crystal & space group & case & functional & result \\
\hline
Al3Ta2N3O4 & I-4m2 & - & DFT-PBE & average DOS within approximately ±0.4 eV of the Fermi level 0.111 states/eV per atom \\
TaNb$_2$WO$_8$ & P-1 & - & DFT (r2SCAN) & average DOS within approximately ±0.4 eV of the Fermi level 0.423 states/eV per atom \\
Co$_3$NiSi$_8$ & R-3m & (0001)-plane biaxial strain: +1% & DFT-PBE & average DOS within approximately ±0.4 eV of the Fermi level 0.286 states/eV per atom; strain energy E$_s$ 2.417 meV per atom; mean in-plane stress (negative in compression) 3.202 GPa \\
WMoS$_4$ & Pm & (001)-plane biaxial strain: -1.2% & PBE+D3(BJ) & average DOS within approximately ±0.4 eV of the Fermi level 0.299 states/eV per atom; strain energy E$_s$ 3.798 meV per atom; mean in-plane stress (negative in compression) -2.876 GPa \\